DFT results

compound  symmetry  case  functional  remark  result
Ni(tmeda) adsorbed on Al-terminated NiAl(100)  -  tmeda: tetramethylethylenediamine  r²SCAN+rVV10//rev-vdW-DF2  the same calculation in rev-vdW-DF2 missed its lab check  energy of formation from Ni(s), CH4(g), NH3(g) and H2(g) 4.27 eV
antiparallel bilayer of H-WTe2 on PtS2 sliding from AbC AcA to AbC BaB stacking  -  stacking listed bottom to top, anions in uppercase, layers strained to a common in-plane lattice constant  optB86b-vdW  not checked against measurements  a 3.535 Å; Δ(V_vac,top − V_vac,bottom) -196.6 mV; switchable 2D polarisation (half the magnitude of the change in vertical dipole per unit area) 0.871 pC/m
partially Br-exchanged AlN(10-10) (1.1 NH2 per nm² replaced by Br), originally with one NH2 on each top Al and one H on each top N  -  surface area of 0.93 nm² per cell  HSE06//r²SCAN+rVV10  -  vacuum level shift relative to the unmodified surface, referenced to the electrostatic potential deep in the slab 0.51 eV
amorphous In-Ga-Zn-O (In:Ga:Zn = 2:1:2)  -  O atom (bonded to 3 In; 3.07 Å from the defect) at an O vacancy holding one H (charge +1; as H on metal; the missing O was bonded to 1 Ga and 3 Zn; nearest metals Zn at 2.0 Å, Zn at 2.2 Å, Ga at 2.3 Å, Zn at 2.7 Å and Zn at 3.3 Å)  r2SCAN  such values missed their lab check; a learned potential made the glass  oxygen-17 quadrupolar coupling C_Q 2.70 MHz; EFG tensor asymmetry 0.25
monoclinic HfO2  P21/c  C on O's site next to Sc on Hf's site, charge +3, on the O site with 3 Hf at 2.04 to 2.14 Å, atom: C with 2 O at 1.33 to 1.36 Å, 2 Hf at 2.34 to 2.62 Å and 1 Sc at 2.39 Å, part of the defect  HSE06 ΔSCF on r²SCAN geometries  such values missed their lab check  C 1s BE shift referenced to the C_i defect with charge +4 -2.85 eV
anatase TiO2  I41/amd  interstitial Br, in the lowest form on its migration path  HSE06  not checked against measurements  relaxation volume at charge -1, Fermi level at the top of the valence band 20.9 Å3; charge-state -1 relaxation volume, Fermi level pinned to the conduction band edge 21.1 Å3
pristine Ir(111)  -  band of the twist of CH2 bonded to two C (mixed with the bend of CH bonded to two C and Ru; wag of CH2 bonded to C and Ir; the lower in wavenumber of 2 such; one mode per cell) at the reacting site after the step Ru(EtCp)2 → C14H17Ru* + H* (Ru(EtCp)2 dissociates at a C-H bond of an ethyl's CH3), in-plane cell area of 1.0 nm²  rev-vdW-DF2  not checked against measurements; the product may have lower forms  infrared intensity I_⊥ (per cell, field perpendicular to the surface plane) 0.2 km/mol
reconstructed amorphous Al2O3 with OH, then OH replaced by F at 5.4 per nm²  -  recoil ejection of AlF from the surface, 21.57 eV recoil along the outward surface normal applied to AlF as a unit, bridging ligands included, 3 Al-O and 1 F-Al surface bonds, Al 2.24 Å beneath the topmost atom, 1.11 nm² supercell, T = 0 K, single MD trajectory, fragment taken as the kicked atoms with any ligands carried along, less any that detached  r²SCAN molecular dynamics  a learned potential made the glass  inward force on the departing fragment at 52.05 fs 7.60 eV/Å; inward force on the departing fragment at 75.19 fs 2.95 eV/Å
Si(100)-(2×1), with one Cl on each dimer atom  -  etch step Cl2(g) → Cl (on a further Si) + Cl (on a further Si and its neighbour Si), with the surface's Si-Si parted (the first reaction of Cl2 near the C-Si dimer bond of (*Si)2(*SiCl)CCl; C in place of the reacting Si atom), 1.18 nm² cell  transition-state theory on rev-vdW-DF2//r²SCAN+rVV10  r2SCAN+rVV10 missed its lab check on barriers; a higher saddle may lie on the way; a lower path may exist; another bond may react more easily  log10 of the rate of passage through the TS in s⁻¹ per free site from the gas-phase reactant at 1 Torr and 25 °C -0.3; log10 of the rate of passage through the TS in s⁻¹ per free site from the gas-phase reactant at 1 Torr and 250 °C 0.8; log10 of the rate of passage through the TS in s⁻¹ per free site from the gas-phase reactant at 1 Torr and 600 °C 1.5; log10 k (k in s⁻¹, reaction from the adsorbed state, 25 °C) 6.6; log10 k (k in s⁻¹, reaction from the adsorbed state, 250 °C) 8.6
PtAl  P213  free-standing 0.73 nm thick (100) film, ordered adsorption of 4.2 O atoms per nm² on the upper surface of a film 6 atomic layers thick, both surfaces ending in Al/Pt and cut 0.92 Å above the next Al/Pt layer, current flow at 300 K along the in-plane <100> direction that conducts less  RPBE on rescaled r²SCAN geometries  not checked against measurements  width-normalised ballistic conductance for a chemical potential shift of -0.2 eV 3.42 G₀/nm; width-normalised ballistic conductance for a chemical potential shift of -0.1 eV 3.16 G₀/nm; width-normalised ballistic conductance for a chemical potential shift of +0.1 eV 2.36 G₀/nm; width-normalised ballistic conductance for a chemical potential shift of +0.2 eV 1.88 G₀/nm
zirconium disulfide (ZrS2)  P-3m1  1T polytype, shear on the (0001) plane along [-1100], all other stress components relaxed  r²SCAN+rVV10  the indices depend on the axes' setting, which may be turned 180° about c from the usual one  true shear stress at a shear strain of 1.4% 0.14 GPa; true shear stress at a shear strain of 3.5% 0.37 GPa; true shear stress at a shear strain of 7% 0.70 GPa; true shear stress at a shear strain of 10.5% 0.87 GPa; true shear stress at a shear strain of 12.2% 0.89 GPa; true shear stress at a shear strain of 14% 0.88 GPa
amorphous In2O3  -  reaction In-O + H2S → In-SH + H-O of one molecule with one In-O bond, at one 2.1 Å bond picked as typical, with the attacked In bonded to 5 O, and the leaving O to 4 In at angles of 99°, 106° and 126° to the bond, in the product  r²SCAN+rVV10  a learned potential made the glass; other bonds change too  QTAIM charge of the attacked In center 1.83 e; Bader charge q(O) of the leaving atom -1.24 e; q_Bader(S of the molecule) -0.49 e; QTAIM charge of the transferred H atom 0.56 e
H-decorated V_O near the interface between HfO2 and GaN(0001)  -  0.8 Å from the Ga-face GaN (0001) interface (interface 1) into the amorphous HfO2  r2SCAN  one site in one model; a metastable level in HSE06; the glass itself may hold the carrier; the passivant doesn't stay bonded at the defect; includes a wider rearrangement of the stack; the same calculation in HSE06 missed its lab check  (+2/+1) charge transition level above the VBM of GaN 0.26 eV
shorted capacitor of polar (Pca21) Hf0.5Zr0.5O2 (001) on Ti-ended TiN(111) and under Au(111)  -  8 cation planes thick, ordered alloy, rock-salt TiN and fcc Au strained to fit the film, abrupt single-domain model, polarization counted from cubic fluorite, at the top electrode  PBEsol with a finer k-mesh on r²SCAN+rVV10 geometries  the same calculation in r2SCAN+rVV10 missed its lab check; an electrode reconstructed; includes any change in the interface's bonding  change in electron Schottky barrier height on polarization reversal (P away from minus toward the electrode) -1.04 eV
initially clean rutile SnO2(110) with 1.6 O atoms per nm² each replaced by 2 F atoms  -  surface area of 1.29 nm² per cell  r²SCAN+rVV10  from a provisional projection; sensitive to the slab's thickness  F-Sn ICOHP (avg.), added F attached to 2 Sn -3.64 eV; average F–Sn ICOBI of added F atoms coordinated to 2 Sn 0.33
gallium nitride (GaN)  -  Ga interstitial adjacent to B replacing Ga (Ga(i)–B(Ga)), charge 0, Cs symmetry, local vibrational mode: the 3rd highest of 4, in a phonon gap  RPBE at r²SCAN's lattice  its lab check passed, but had no case like this  harmonic wavenumber 416 cm-1
α-cristobalite SiO2(101) with 4.9 single silanols per nm²  -  band of the Si-O stretch of OH bonded to Si (mixed with the motion of the slab's own bonds; bend of OH bonded to Si; the lower in wavenumber of 2 such; one mode per cell) at the reacting site after the step O-HfI3* + H → O-HfI2* + HI (earlier: HfI4 binds at O-H and loses I as HI), 1.6 nm² cell  rev-vdW-DF2  the product may have lower forms  average length of the bonds undergoing the stretching vibration 1.654 Å
hafnium silicate (HfSiO4)  I41/amd  Y replacing Hf adjacent to P replacing Si (YHf–PSi), charge +1, spin 1/2, about Cs symmetry, nucleus: O with 1 Si at 1.59 Å, 1 Hf at 2.12 Å and 1 Y at 2.35 Å, 2.52 Å from the atom with the most spin  PBEsol on HSE06 geometries  -  isotropic ¹⁷O HFCC -0.65 MHz; anisotropic ¹⁷O hyperfine coupling constant b (A∥ = a + 2b) -6.29 MHz; ¹⁷O C_Q -2.57 MHz; atomic spin population (Voronoi partitioning) 0.040 electrons
an O vacancy near the interface of SiO2 on Si(001) (model 3)  -  0.4 Å into the amorphous SiO2 from interface 1, at a site bonded to 2 Si  TASK  one site in one model; one charge is only metastable; the same calculation in HSE06 missed its lab check  thermodynamic transition level ε(+2/0) relative to the Si valence band maximum -1.50 eV; thermodynamic transition level ε(+1/0) relative to the Si valence band maximum -3.06 eV
low-density a-InGaZnO4 model with ρ = 5.24 g·cm⁻³  -  O atom (of a hydroxyl; neighbours Ga at 1.86 Å (which has 4 O), Ga at 1.93 Å (4 O); H at 0.997 Å; 1.0 Å from the defect) at interstitial H (charge +1; as a hydroxyl; nearest metals Ga at 2.4 Å, Ga at 2.5 Å, Zn at 2.9 Å, Zn at 3.1 Å and Ga at 3.2 Å), broadening of 1 eV, energy axis shifted so the ZnO peak matches experiment  r²SCAN with half a core hole  not checked against measurements; a learned potential made the glass  σ_peak (O K-edge absorption, 1st of 2 peaks) 1.82 Mb; σ_abs at O K-edge peak 2 of 2 0.67 Mb
bare W(110) surface  -  surface W atom (bonded to 10 W, and to 2 Cl of the adsorbate; 0.1 Å above the adsorbate-free surface's top heavy atom) beside the adsorbed product of the step WCl4* → WCl3* + Cl* (earlier: WCl5 dissociates at its bond to Cl), adsorption density 0.88 nm⁻²  r²SCAN on r²SCAN+rVV10 geometries  the product may have lower forms  Bader charge on W in the ground state 0.24 e; W Bader charge (core-hole state, incl. hole charge) -0.29 e
wz-AlN with Y on 25% of all cation sites, added plane by plane to adjacent (0001) layers  -  zero stress, Al36Y12N48 supercell, homogeneous polarization switching via the layered hexagonal phase  LDA  not checked against measurements  ferroelectric switching barrier 270.7 meV per formula unit; energy of the polarization-reversed state with respect to the starting state, for a fixed dopant arrangement 0.1 meV per formula unit
excess hydrogen atom in a-Ta50C25N25  -  average over simulation cells, lowest-energy site half occupied, in equilibrium with H2 treated as an ideal gas  PBEsol on rescaled r²SCAN geometries  not checked against measurements; a cell of the glass isn't fully settled; a learned potential made the glass  common logarithm of the gas pressure p (bar) at 25 °C -12.1; common logarithm of the gas pressure p (bar) at 100 °C -8.3; common logarithm of the gas pressure p (bar) at 400 °C -1.5
P6_3mc InN with a substitutional Se_N concentration of 8.9×10²⁰ cm⁻³ (2.78% of N sites)  -  non-SOC calculation, ordered array of neutral impurities, host at its undoped r2SCAN lattice constants  TASK on r²SCAN geometries  not checked against measurements  free electrons per dopant 1
reactant complex of the gas-phase reaction Mo(N(CH3)2)4 + cyclo[OSiH2OSiH2] → Mo(OSiH2OSiH2N(CH3)2)(N(CH3)2)3  -  singlet; second reactant: a molecular model of a siloxane ring of two Si; surface modeled: silica  ωB97M-V//ωB97X-D3(BJ) (ωB97X-V for some structures)  not checked against measurements  relative enthalpy at 298 K (vs. separated reactants) -77.5 kJ/mol
RuCl(CO) adsorbed on Al/Ru-terminated RuAl(110)  -  -  RPBE//rev-vdW-DF2  the same calculation in rev-vdW-DF2 missed its lab check  E_form (ref. Ru(s), CH4(g), H2O(g), HCl(g), H2(g)) 1.37 eV
an extra Mo atom in amorphous MgAl2O4  -  charge +2, Fermi level at mid-gap, mean over cells' lowest sites  r²SCAN+rVV10 on r²SCAN geometries  not checked against measurements; a learned potential made the glass  E_sol vs. bulk Mo 3.16 eV; E_sol (ref. free Mo atom) -2.83 eV
nitrogen on the oxygen site near the interface of a-SiO2 on a-InGaZnO4  -  mixed Ga/In coordination (1 Ga, 2 In), 1.3 Å inside a-InGaZnO4 from interface 1  r2SCAN  one site in one model; a metastable level in HSE06; the glass itself may hold the carrier; includes a wider rearrangement of the stack; not converged with the cell's size; the same calculation in HSE06 missed its lab check  ε(+3/+2) − E_VBM, a-InGaZnO4 0.86 eV; ε(+2/+1) − E_VBM, a-InGaZnO4 1.02 eV
an N vacancy with added H near the interface of Si3N4 on the polar faces of GaN  -  1.5 Å into the amorphous Si3N4 from interface 1, the Ga face, (0001), of GaN against Si3N4  TASK  one site in one model; shallow levels aren't counted; the passivant doesn't stay bonded at the defect; the defect moves or rebonds away from this site  equilibrium charge state with E_F = E_VBM of GaN 2 e; most stable defect charge when the Fermi energy is at the bottom of the GaN conduction band 0.00 e
monoclinic zirconia  P21/c  Nb replacing Zr adjacent to F replacing O (NbZr–FO), charge 0, spin 1, on the O site with 3 Zr at a mean 2.09 Å, about C1 symmetry, nucleus: O with 3 Zr at 2.13 to 2.25 Å and 1 Nb at 2.20 Å, 2.2 Å from the atom with the most spin  PBEsol on HSE06 geometries  -  isotropic ¹⁷O HFCC 0.95 MHz; anisotropic ¹⁷O hyperfine coupling constant b (A∥ = a + 2b) -2.55 MHz; ¹⁷O C_Q -1.09 MHz; atomic spin population (Voronoi partitioning) 0.065 electrons
ordered Mg0.5Zn0.5O  Pmc21  Ce replacing Zn (CeZn), alloy with ordered site occupancies  HSE06  a further charge may be stable; not checked against measurements  highest stable defect charge state 2 e; lowest stable charge state q 0.00 e
β-Si3N4  P63/m  P on Si's site next to P on Si's site, net spin 1 μB at charge -1 and 0 μB at charge -2  HISS  it has rearranged away from the named sites; one charge is never the lowest (negative U); such values missed their lab check  photon energy of vertical emission on electron capture at charge -1, if radiative 0.41 eV; vertical absorption energy for exciting an electron from the defect at charge -2 to the conduction band 3.18 eV; E_em for hole capture at q = -2 (vertical, if radiative) 3.44 eV; vertical valence-band-to-defect transition energy, initial charge -1 6.22 eV